We ran GFN1-xTB (tight binding) on ordered AlP0.5As0.5 (R-3m, no. 166) ((0001) plane strained biaxially by +2%, remaining dimensions unchanged) and found that its E_strain is 8.275 meV/atom and its half-trace of the in-plane stress tensor (compression negative) is 3.658 GPa.

We ran PBEsol on ordered Sn1.5Ge1.5N4 (P-6, no. 174) (uniaxial strain ∥ [1-100]: +1%) and found that its E_strain is 0.481 meV/atom and its uniaxial normal stress (compression negative) is 1.232 GPa.

When MnFeCo2Ni4 (Pmm2, no. 25) (shear strain of +1.5% between the [010] and [001] directions) is calculated with MEAM (force field), the E_strain is 0.720 meV/atom and the τ is 1.365 GPa.

We ran r2SCAN+D3(BJ)-ATM on ZrSn3S8 (R-3m, no. 166) (uniaxial strain ∥ [0001]: +1.6%) and found that its E_strain is 1.526 meV/atom and its uniaxial normal stress (compression negative) is 1.305 GPa.

We ran PET-OMat-S+D3(BJ) (machine-learned potential) on Li3VO4 (Pmn21, no. 31) (+1.5% equibiaxial strain in (001)) and found that its E_strain is 1.950 meV/atom and its half-trace of the in-plane stress tensor (compression negative) is 1.927 GPa.

When MoNi4 (I4/m) (+1.5% biaxial strain in the (001) plane) is calculated with PET-OMat-S (machine-learned potential), the E_strain is 3.712 meV/atom and the half-trace of the in-plane stress tensor (compression negative) is 3.327 GPa.

We ran PET-OMAD-S+D3(BJ) (machine-learned potential) on BaS2 (C2/c, no. 15) ((001) plane strained biaxially by +3%, remaining dimensions unchanged) and found that its E_strain is 12.51 meV/atom and its half-trace of the in-plane stress tensor (compression negative) is 2.284 GPa.

We ran PET-OMat-S (machine-learned potential) on LaIrSi3 (I4mm, no. 107) ((001) plane strained biaxially by -3%, remaining dimensions unchanged) and found that its E_strain is 28.93 meV/atom and its half-trace of the in-plane stress tensor (compression negative) is -9.104 GPa.

When ordered Ga0.75Al0.25P (Amm2, no. 38) (-2% equibiaxial strain in (001)) is calculated with PET-OMAD-S (machine-learned potential), the E_strain is 6.224 meV/atom and the half-trace of the in-plane stress tensor (compression negative) is -2.526 GPa.

We ran MACE-MPA-0 (machine-learned potential) on ScGaAl2O6 (R3, no. 146) (uniaxial strain ∥ [0001]: +1%) and found that its E_strain is 0.743 meV/atom and its uniaxial normal stress (compression negative) is 2.454 GPa.

We ran PBE on Al2NP (R3m, no. 160) (uniaxial strain ∥ [0001]: -2.25%) and found that its E_strain is 6.072 meV/atom and its uniaxial normal stress (compression negative) is -5.490 GPa.

We ran LDA (VWN) on YGaN2 (P3m1) (+2.4% biaxial strain in the (0001) plane) (remark: doubtful: it includes the strain energy of another functional's geometry) and found that its E_strain is 13.56 meV/atom.

When BaSrIn2O5 (Cc, no. 9) (+1.5% strain along [100], no Poisson relaxation) is calculated with SevenNet-0 (machine-learned potential), the E_strain is 1.570 meV/atom and the uniaxial normal stress (compression negative) is 1.952 GPa.

When SnGeSeTe (R3m, no. 160) (+3% equibiaxial strain in (0001)) is calculated with PBEsol, the E_strain is 11.96 meV/atom and the half-trace of the in-plane stress tensor (compression negative) is 2.414 GPa.

When Sc2In2AlN5 (I4mm, no. 107) (+2.4% strain along [001], no Poisson relaxation) is calculated with PBE, the E_strain is 4.656 meV/atom and the uniaxial normal stress (compression negative) is 5.306 GPa.

When Bi8Te9 (R-3m) (-2% biaxial strain in the (0001) plane) is calculated with PET-OMAD-S+D3(BJ) (machine-learned potential), the E_strain is 3.303 meV/atom and the half-trace of the in-plane stress tensor (compression negative) is -0.915 GPa.

When LaAgTi2O6 (P4/mmm, no. 123) (+2.4% equibiaxial strain in (001)) is calculated with PBE, the E_strain is 11.90 meV/atom and the half-trace of the in-plane stress tensor (compression negative) is 6.466 GPa.

We ran Stillinger-Weber (force field) on HgZnSSe (P3m1, no. 156) (+0.8% equibiaxial strain in (0001)) and found that its E_strain is 1.125 meV/atom and its half-trace of the in-plane stress tensor (compression negative) is 0.945 GPa.

We ran LAK on a 2D slab of MoS2 (biaxial strain ε∥ = +1%) and found that its E_strain is 3.038 meV/atom and its average in-plane stress σ2D (+ tensile, − compressive) is 1.569 N/m.

When BaSrHf2O6 (Fm-3m, no. 225) (-3.6% equibiaxial strain in (001)) is calculated with r2SCAN (remark: doubtful), the E_strain is 53.19 meV/atom.

When Y2OTe2 (P-6m2) (+1% uniaxial strain along [0001]) is calculated with PBE, the E_strain is 1.368 meV/atom and the uniaxial normal stress (compression negative) is 1.535 GPa.

We ran Tersoff (force field) on GeSi2 (P3m1, no. 156) ((11-20) plane strained biaxially by -2.4%, remaining dimensions unchanged) and found that its E_strain is 17.52 meV/atom and its half-trace of the in-plane stress tensor (compression negative) is -5.901 GPa.

We ran MACE-MPA-0 (machine-learned potential) on FeB-type TiSi ((100) plane strained biaxially by +3%, remaining dimensions unchanged) and found that its E_strain is 26.07 meV/atom and its half-trace of the in-plane stress tensor (compression negative) is 8.949 GPa.

We ran r2SCAN on Y3InN4 (R-3m, no. 166) (uniaxial strain ∥ [0001]: -2.4%) and found that its E_strain is 7.739 meV/atom and its uniaxial normal stress (compression negative) is -6.968 GPa.